Calculated properties

Formula & Space group & Case & Functional & Result \\
\hline
Pt$_{2}$Ta & Immm & - & Eliashberg theory (on r2SCAN's linear response, with PBEsol's spin-orbit correction) & Sommerfeld coefficient γ (r2SCAN, SOC-corrected where applicable) 5.31 mJ/(mol K²); anisotropic Eliashberg Tc with the r2SCAN functional (incl. SOC correction, if any) 1.1 K; electron-phonon coupling constant λ 0.48; T$_{c}$ (iso. Eliashberg, r2SCAN, incl. any SOC correction) 0.8 K; clean-limit London penetration depth (r2SCAN, with any spin-orbit correction) 41 nm; intrinsic coherence length ξ$_{0}$ (r²SCAN, SOC-corrected where applicable) 756 nm \\
SnSc$_{3}$O & P4/mbm & - & Eliashberg theory (on r2SCAN's linear response, with PBEsol's spin-orbit correction) & Sommerfeld coefficient γ (r2SCAN, SOC-corrected where applicable) 9.24 mJ/(mol K²); anisotropic Eliashberg Tc with the r2SCAN functional (incl. SOC correction, if any) 0.1 K; electron-phonon coupling constant λ 0.34; T$_{c}$ (iso. Eliashberg, r2SCAN, incl. any SOC correction) 0.0 K; λ⟨ω²⟩ (r2SCAN, with any SOC correction) 225 meV²; r2SCAN logarithmically averaged phonon energy ħω_log, with the spin-orbit coupling correction if any 20.4 meV \\
Sc$_{4}$Sb$_{3}$Te & Cmmm & - & Eliashberg theory (on r2SCAN's linear response, with PBEsol's spin-orbit correction) & Sommerfeld coefficient γ (r2SCAN, SOC-corrected where applicable) 6.58 mJ/(mol K²); anisotropic Eliashberg Tc with the r2SCAN functional (incl. SOC correction, if any) 0.0 K; electron-phonon coupling constant λ 0.17; T$_{c}$ (iso. Eliashberg, r2SCAN, incl. any SOC correction) 0.0 K; λ⟨ω²⟩ (r2SCAN, with any SOC correction) 73 meV²; r2SCAN logarithmically averaged phonon energy ħω_log, with the spin-orbit coupling correction if any 18.4 meV \\
Nb$_{5}$ZrC$_{4}$ & C2/m & - & r2SCAN with the coupling to phonons & Sommerfeld coefficient γ (r2SCAN, SOC-corrected where applicable) 13.53 mJ/(mol K²) \\
RhNb$_{7}$ & R-3m & - & r2SCAN with the coupling to phonons & Sommerfeld coefficient γ (r2SCAN, SOC-corrected where applicable) 19.84 mJ/(mol K²) \\
AuBa$_{8}$N$_{4}$ & R-3m & - & Eliashberg theory (on r2SCAN's linear response, with PBEsol's spin-orbit correction) & Sommerfeld coefficient γ (r2SCAN, SOC-corrected where applicable) 10.03 mJ/(mol K²); anisotropic Eliashberg Tc with the r2SCAN functional (incl. SOC correction, if any) 0.0 K; electron-phonon coupling constant λ 0.16; isotropic Migdal–Eliashberg critical temperature 0.0 K; λ⟨ω²⟩ (r2SCAN, with any SOC correction) 62 meV²; r2SCAN logarithmically averaged phonon energy ħω_log, with the spin-orbit coupling correction if any 10.5 meV \\
HfCuSi & Pnma & - & Eliashberg theory (on r2SCAN's linear response, with PBEsol's spin-orbit correction) & Sommerfeld coefficient γ (r2SCAN, SOC-corrected where applicable) 3.52 mJ/(mol K²); anisotropic Eliashberg Tc with the r2SCAN functional (incl. SOC correction, if any) 0.0 K; electron-phonon coupling constant λ 0.28; T$_{c}$ (iso. Eliashberg, r2SCAN, incl. any SOC correction) 0.0 K; λ⟨ω²⟩ (r2SCAN, with any SOC correction) 157 meV²; logarithmic average phonon frequency ω$_{log}$ 18.5 meV \\
GaTi$_{4}$C$_{3}$ MAX phase & - & - & r2SCAN with the coupling to phonons & Sommerfeld coefficient γ (r2SCAN, SOC-corrected where applicable) 4.79 mJ/(mol K²) \\
Ir$_{2}$Mg$_{3}$Y$_{4}$ & P2/m & - & Eliashberg theory (on r2SCAN's linear response, with PBEsol's spin-orbit correction) & Sommerfeld coefficient γ (r2SCAN, SOC-corrected where applicable) 21.46 mJ/(mol K²); anisotropic Eliashberg Tc with the r2SCAN functional (incl. SOC correction, if any) 0.4 K; electron-phonon coupling constant λ 0.44; isotropic Migdal–Eliashberg critical temperature 0.4 K; clean-limit London penetration depth (r2SCAN, with any spin-orbit correction) 79 nm; intrinsic coherence length ξ$_{0}$ (r²SCAN, SOC-corrected where applicable) 911 nm \\
Nb2S & C2/m & - & r2SCAN with the coupling to phonons & Sommerfeld coefficient γ (r2SCAN, SOC-corrected where applicable) 6.35 mJ/(mol K²) \\
Sn$_{2}$Zr & Fddd & - & Eliashberg theory (on r2SCAN's linear response, with PBEsol's spin-orbit correction) & Sommerfeld coefficient γ (r2SCAN, SOC-corrected where applicable) 2.94 mJ/(mol K²); anisotropic Eliashberg Tc with the r2SCAN functional (incl. SOC correction, if any) 0.0 K; electron-phonon coupling constant λ 0.29; isotropic Migdal–Eliashberg critical temperature 0.0 K; λ⟨ω²⟩ (r2SCAN, with any SOC correction) 74 meV²; r2SCAN logarithmically averaged phonon energy ħω_log, with the spin-orbit coupling correction if any 14.0 meV \\
PtPdGe$_{2}$ & P2$_{1}$/m & - & Eliashberg theory (on r2SCAN's linear response, with PBEsol's spin-orbit correction) & Sommerfeld coefficient γ (r2SCAN, SOC-corrected where applicable) 3.50 mJ/(mol K²); anisotropic Eliashberg Tc with the r2SCAN functional (incl. SOC correction, if any) 0.0 K; electron-phonon coupling constant λ 0.36; isotropic Migdal–Eliashberg critical temperature 0.0 K; λ⟨ω²⟩ (r2SCAN, with any SOC correction) 77 meV²; r2SCAN logarithmically averaged phonon energy ħω_log, with the spin-orbit coupling correction if any 12.3 meV \\
Ti$_{3}$Si$_{2}$ & P4/mbm & - & r2SCAN with the coupling to phonons & Sommerfeld coefficient γ (r2SCAN, SOC-corrected where applicable) 11.18 mJ/(mol K²) \\
Ru$_{2}$BaGe$_{2}$ & Fddd & - & r2SCAN with the coupling to phonons & Sommerfeld coefficient γ (r2SCAN, SOC-corrected where applicable) 4.70 mJ/(mol K²) \\
Rh$_{3}$LaP & I4mm & - & r2SCAN with the coupling to phonons & Sommerfeld coefficient γ (r2SCAN, SOC-corrected where applicable) 8.08 mJ/(mol K²) \\
Sc$_{2}$SbTe & P6$_{3}$/mmc & - & Eliashberg theory (on r2SCAN's linear response, with PBEsol's spin-orbit correction) & Sommerfeld coefficient γ (r2SCAN, SOC-corrected where applicable) 7.98 mJ/(mol K²); anisotropic Eliashberg Tc with the r2SCAN functional (incl. SOC correction, if any) 0.0 K; electron-phonon coupling constant λ 0.27; T$_{c}$ (iso. Eliashberg, r2SCAN, incl. any SOC correction) 0.0 K; λ⟨ω²⟩ (r2SCAN, with any SOC correction) 115 meV²; r2SCAN logarithmically averaged phonon energy ħω_log, with the spin-orbit coupling correction if any 17.6 meV \\
RuNb$_{2}$Ta$_{3}$ & Imma & - & Eliashberg theory (on r2SCAN's linear response, with PBEsol's spin-orbit correction) & Sommerfeld coefficient γ (r2SCAN, SOC-corrected where applicable) 16.84 mJ/(mol K²); anisotropic Eliashberg Tc with the r2SCAN functional (incl. SOC correction, if any) 1.2 K; electron-phonon coupling constant λ 0.50; isotropic Migdal–Eliashberg critical temperature 1.1 K; clean-limit London penetration depth (r2SCAN, with any spin-orbit correction) 44 nm; intrinsic coherence length ξ$_{0}$ 407 nm \\
CdRuSc$_{2}$ & P4/mmm & - & r2SCAN with the coupling to phonons & Sommerfeld coefficient γ (r2SCAN, SOC-corrected where applicable) 5.94 mJ/(mol K²) \\
Mo$_{4}$N$_{3}$ & Imm2 & - & r2SCAN with the coupling to phonons & Sommerfeld coefficient γ (r2SCAN, SOC-corrected where applicable) 11.77 mJ/(mol K²) \\
MgPdIn4 & I4/mcm & - & r2SCAN with the coupling to phonons & Sommerfeld coefficient γ (r2SCAN, SOC-corrected where applicable) 7.68 mJ/(mol K²) \\
AlHf$_{3}$B$_{8}$ & P6/mmm & - & Eliashberg theory (on r2SCAN's linear response, with PBEsol's spin-orbit correction) & Sommerfeld coefficient γ (r2SCAN, SOC-corrected where applicable) 4.32 mJ/(mol K²); anisotropic Eliashberg Tc with the r2SCAN functional (incl. SOC correction, if any) 0.0 K; electron-phonon coupling constant λ 0.24; T$_{c}$ (iso. Eliashberg, r2SCAN, incl. any SOC correction) 0.0 K; λ⟨ω²⟩ (r2SCAN, with any SOC correction) 802 meV²; logarithmic average phonon frequency ω$_{log}$ 42.2 meV \\
EuGe2-type calcium disilicide & P-3m1 & - & r2SCAN with the coupling to phonons & Sommerfeld coefficient γ (r2SCAN, SOC-corrected where applicable) 1.34 mJ/(mol K²) \\
Ti2VC3 & P-3m1 & spin-orbit: if heavy & r2SCAN with the coupling to phonons & Sommerfeld coefficient γ (r2SCAN, SOC-corrected where applicable) 7.42 mJ/(mol K²) \\
Tl$_{2}$Mg$_{5}$ & Ibam & - & Eliashberg theory (on r2SCAN's linear response, with PBEsol's spin-orbit correction) & Sommerfeld coefficient γ (r2SCAN, SOC-corrected where applicable) 7.90 mJ/(mol K²); anisotropic Eliashberg Tc with the r2SCAN functional (incl. SOC correction, if any) 0.4 K; electron-phonon coupling constant λ 0.46; isotropic Migdal–Eliashberg critical temperature 0.4 K; clean-limit London penetration depth (r2SCAN, with any spin-orbit correction) 50 nm; intrinsic coherence length ξ$_{0}$ (r²SCAN, SOC-corrected where applicable) 1876 nm \\